Simulation summary

## BHCl₂* → BHCl* + Cl* on Cu(111)
rev-vdW-DF2 results
B-Cl distance in the transition state (breaking bond): 2.31 Å
magnitude of the transition state's imaginary frequency (rigid slab): 188 cm-1
net Bader charge on the adsorbate in the transition state: -0.58 e
zero-point correction to the forward barrier: -0.03 eV

## the reaction CCHC(CHC)CHC* → CCHCCHC* + CHC* on Co(0001)
RPBE//rev-vdW-DF2 results
remark: not checked against measurements
reaction energy (each species adsorbed separately): 0.20 eV

## parallel-stacked bilayer WSe₂ in AbA BcB registry, sites lettered from the bottom, anions in capitals, doped by two symmetric gates, carriers at 300 K, atoms held fixed
rev-vdW-DF2 with spin-orbit coupling results
remark: not checked against measurements
share of the carriers on layer 1 from the bottom with 3×10¹³ holes per cm²: 0.42
share of the carriers on layer 2 from the bottom with 3×10¹³ holes per cm²: 0.58
share of the carriers on layer 1 from the bottom with 1×10¹³ holes per cm²: 0.32
share of the carriers on layer 2 from the bottom with 1×10¹³ holes per cm²: 0.68
share of the carriers on layer 1 from the bottom with 0.3×10¹³ holes per cm²: 0.20
share of the carriers on layer 2 from the bottom with 0.3×10¹³ holes per cm²: 0.80

## MoCl₅/Mo₃Si(110) (Si-terminated)
detailed balance with unit sticking on r2SCAN+rVV10//rev-vdW-DF2 results
remark: the same calculation in rev-vdW-DF2 missed its lab check on binding energies
log10 of the desorption rate constant in s⁻¹ (200 °C): -22.1
log10 of the desorption rate constant in s⁻¹ (300 °C): -15.1
log10 of the desorption rate constant in s⁻¹ (400 °C): -10.2

## zinc-blende SiGe, Hᵢ–Oᵢ center, an ordered alloy, charge 0, spin 1/2, about Cs symmetry, nucleus: Ge with 4 Si at 2.40 Å, 3.85 Å from the atom with the most spin
DD-PBE0 on HSE06 geometries results
remark: this charge is never the stable one; the isotropic part lacks core polarization
isotropic ⁷³Ge hyperfine coupling a: -19.8 MHz
axial ⁷³Ge hyperfine coupling b (A∥ = a + 2b): -2.47 MHz

## α-quartz SiO₂ in No. 154, Fᵢ defect, charge -1, C1 symmetry
RPBE at r2SCAN's lattice results
bond length F-Si (at the defect): 1.725 Å

## an O vacancy in amorphous In-Ga-Zn oxide (In:Ga:Zn = 2:1:1), 171-atom sample no. 4, Fermi level at the conduction band minimum, against ½O2
HSE06 (relaxed in HSE06) results
remark: a learned potential made the glass; not checked against measurements
formation energy at the most stable site (charge 0): 2.47 eV

## an isolated pair of neutral Rh and Xe atoms, lowest electronic state found, relative to the separate atoms
scalar-relativistic PBE0 results
remark: not checked against measurements
interaction energy (1.4 Å apart): 47.79 eV
interaction energy (1.5 Å apart): 30.97 eV
interaction energy (1.6 Å apart): 20.03 eV
interaction energy (1.8 Å apart): 8.099 eV
interaction energy (2 Å apart): 2.720 eV
interaction energy (2.2 Å apart): 0.603 eV

## crystalline germanium (Fd-3m) with 8.1×10²⁰ cm⁻³ of arsenic impurities occupying 1.85% of the lattice sites, periodic array of neutral dopants, at the undoped r2SCAN lattice, no spin-orbit coupling, conduction band edge taken at L
HSE06 on r2SCAN geometries results
remark: this method missed its lab check; the sampled k-points may miss some valleys
optical effective mass of the electrons: 0.179 m_e
unscreened plasma energy: 2.50 eV

## aqueous cleavage of the Ti-N bond of Ti(OH)3-NHTi(OH)3 (a cluster model of the oxidised surface of a nitride of Ti) by acetic acid, 3 further explicit waters, etchant at 1 mol/L, a path on which the metal first binds the new group
PBE0-D3(BJ)/SMD//B3LYP-D4 results
remark: this method missed its lab check; a lower path may exist; the metal has fewer neighbors than in many solids, so may react far more easily than its film; the metal may hold too few waters; ωB97M-V's barriers on metals are below measured ones; forms with a further bridge, which can be much lower, were left out
Gibbs energy barrier at 25 °C (largest rise from the reactants or any minimum reached first): 20.2 kJ/mol
log10 of the Eyring rate per bond in s⁻¹ (25 °C, 1 mol/L of etchant): 9.2

## single Ta atom on freestanding pristine monolayer 1T-SnS₂, at its deepest site
r2SCAN+rVV10 results
remark: a lower state that displaces an atom of the sheet isn't counted
distance from the sheet's mid-plane: 0.34 Å
Bader charge of Ta: 2.06 e
Hirshfeld moment of Ta: 0.27 μB
net spin moment: 1 μB
shortest Ta-S distance: 2.35 Å

## carbon-doped oxide (SiCOH) with one CH3 per Si (amorphous Si₂₂C₂₂O₃₃H₆₆ model), reaction Si-O + H2O → Si-OH + H-O of one molecule with one Si-O bond, at one 1.62 Å bond picked for a low transition state, with the attacked Si bonded to 3 O and 1 C, and the leaving O to 2 Si at an angle of 152° to the bond
rev-vdW-DF2 on r2SCAN+rVV10 geometries results
remark: not checked against measurements; the glass is a bond-switching model
energy of the molecule beside the bond before it reacts (relative to the free gas and the empty glass): -0.11 eV